tetragonal Cu2PtHf in P4/mmm was studied in SevenNet-0 (machine-learned potential), where its lowest optical-branch frequency at the BZ center (negative for an imaginary mode) equals 63.96 cm^-1. Within rVV10, rhombohedral SnSTe in R-3m (on the lattice of TiSTe) is found to have a density of states N(E) averaged over approximately EF ± 0.2 eV of 0.404 states/eV per atom. Within TM, YAgAu2 in P4/mmm is found to have an average volume per atom of 20 Å³ per atom. Within PBEsol, orthorhombic ordered K0.5Rb0.5ClF in Cmcm is found to have a Hill shear modulus of 8.66 GPa, a Young's modulus E in the Hill approximation of 23.01 GPa, a max. Γ phonon freq. (computed cell) of 430.5 cm^-1, an excess enthalpy over a mechanical mixture of I4/mmm RbClF and I4/mmm KClF of 4.960 meV/atom, a Hill-averaged Poisson ratio of 0.329 and a polycrystalline longitudinal sound velocity of 3.481 km s⁻¹. Within GFN1-xTB (tight binding), orthorhombic molybdenum trisulfide in Imma (+2% biaxial strain in the (001) plane) is found to have an average volume per atom of 20 Å³ per atom. Within r2SCAN, monoclinic SnHf3O8 in P2 is found to have a mean separation ⟨d⟩ between tin and its 6 closest neighbors of 2.074 Å and a mean separation ⟨d⟩ between hafnium and its 6 closest neighbors of 2.095 Å. Within r²SCAN+D3(BJ), PtNO2F6 in Cmmm (at 4.5 GPa) is found to have a dilatation ΔV/V of -11.68 %. tetragonal Ti2LiAs3 in P-4m2 was studied in HSE06, where its ΔEf equals -0.7 eV atom⁻¹. monoclinic AlNaS2 in C2/c was studied in MACE-MPA-0 (machine-learned potential), where its Hill shear modulus equals 16.12 GPa, its Young's modulus E in the Hill approximation equals 40.19 GPa, its Hill-averaged Poisson ratio equals 0.246, its polycrystalline longitudinal sound velocity equals 4.758 km s⁻¹, its aggregate shear-wave velocity VS equals 2.760 km s⁻¹ and its Debye characteristic temperature from elastic data equals 323.6 K. Within r2SCAN, tetragonal ZnBeTe2 in P-4m2 (-0.8% uniaxial strain along [110]) is found to have an average lateral strain of 0.262 %. Co2RuSn in Fm-3m was studied in HSE12s (remark: doubtful: the cell is unstable against strain in DFT), where its compression modulus equals 131 GPa. triclinic BiInK2IBr5 in P1 was studied in PBEsol, where its effective mass of electrons equals 0.36 m_0. Within RPA@r²SCAN, cubic CdNiNb in F-43m is found to have a ΔEf of 0.3 eV atom⁻¹. trigonal SnIn2Pd2 in P-3m1 was studied in r2SCAN, where its ΔEf equals -0.5 eV atom⁻¹. monoclinic AgKSbCl6 in C2 was studied in r2SCAN, where its crystallographic density Dx equals 2.906 g/cm³, its nearest-neighbor distance averaged over all atoms equals 2.627 Å, its a-axis length equals 6.904 Å, its length of lattice vector b equals 11.96 Å, its lattice constant c equals 6.665 Å and its interaxial angle β in the conventional cell equals 90.02 °. Within r2SCAN, rhombohedral Mn3CrMo2 in R-3m (+1% biaxial strain in the (0001) plane, other dimensions held) is found to have a nearest-neighbor distance averaged over all atoms of 2.475 Å, a d_min(Cr–first shell) of 2.350 Å and a longest center-to-vertex distance in the Cr coordination polyhedron of 2.350 Å. Within PBEsol, LaMnAsO6 in P312 is found to have an average volume per atom of 12 Å³ per atom. monoclinic Al4TaTi3 in C2 was studied in MACE-MPA-0 (machine-learned potential), where its Hill shear modulus equals 70.81 GPa, its Young's modulus E in the Hill approximation equals 180.8 GPa, its Hill-averaged Poisson ratio equals 0.277, its polycrystalline longitudinal sound velocity equals 6.449 km s⁻¹, its aggregate shear-wave velocity VS equals 3.584 km s⁻¹ and its Debye characteristic temperature from elastic data equals 468.9 K. CsCl-type ZnY was studied in LDA+SOC, where its density of states N(E) averaged over approximately EF ± 0.2 eV equals 1.186 states/eV per atom and its mean carrier speed at the Fermi energy equals 2.769 10⁵ m/s. CoAuSn in I4/mmm was studied in PBEsol, where its density of states N(E) averaged over approximately EF ± 0.2 eV equals 0.828 states/eV per atom, its Hill shear modulus equals 31.08 GPa, its Young's modulus E in the Hill approximation equals 86.72 GPa, its elastic modulus C11 equals 196.2 GPa, its elastic modulus C12 equals 103.3 GPa and its elastic modulus C13 equals 100.7 GPa. triclinic Cu3As2O8 in P-1 was studied in r2SCAN (remark: not the ground state), where its a-axis length equals 5.042 Å, its length of lattice vector b equals 5.482 Å, its lattice constant c equals 6.347 Å, its crystallographic density Dx equals 5.053 g/cm³ and its nearest-neighbor distance averaged over all atoms equals 1.743 Å. As measured, Cu3As2O8 (lammerite, P21/c) has a density of 5.18 g/cm³. Within PET-OMat-S (machine-learned potential), trigonal Al2InN3 in P-3m1 (+3% uniaxial strain along [1-100]) is found to have a strain energy per atom of 8.797 meV/atom and a uniaxial normal stress (compression negative) of 9.079 GPa. Within GFN1-xTB (tight binding), pyrite-type SiN2 is found to have an average volume per atom of 8 Å³ per atom. hexagonal niobium digermanide in P6222 was studied in HSE06 (remark: without LO-TO splitting), where its highest Γ-point phonon frequency equals 268 cm^-1.